First-principles data

With HSE06 on r2SCAN geometries, we obtain for an In atom (bonded to 5 O and 1 H; to 5 O without the defect; 2.02 Å from the defect) at interstitial H (charge -1; as H on metal; nearest metals In at 1.8 Å, In at 2.0 Å, Ga at 3.0 Å, Ga at 3.0 Å and In at 3.1 Å) in amorphous-phase InGaZnO₄ (remark: such values missed their lab check, which had only other elements; a learned potential made the glass; usually not the lowest form at this charge; includes a lasting rearrangement of the glass) a ¹¹⁵In NQCC (C_Q) of -205 MHz. With transition-state theory on rev-vdW-DF2//r2SCAN+rVV10, we obtain for the reaction Ru(chd)(CO)3 → Ru(chd)(CO)2* + CO (Ru(chd)(CO)3 = tricarbonyl(1,3-cyclohexadiene)ruthenium) at a full inhibitor layer of butylphosphonic acid (bound by BuPO3H2 + OH* → PC4H10O3* + H2O; 3.4 per nm²), less one molecule per cell, on non-crystalline SiO₂ with 4.1 surface OH groups per square nanometer (1.45 nm² cell, gas at 10 Pa) (remark: not checked against measurements; from a constrained structure, not a true saddle; one patch of a glass that a learned potential made; the slab has a lower form; with estimated vibrations) a decadic logarithm of the rate coefficient in s⁻¹ for reaction out of the adsorbed state at 250 °C of -8.0.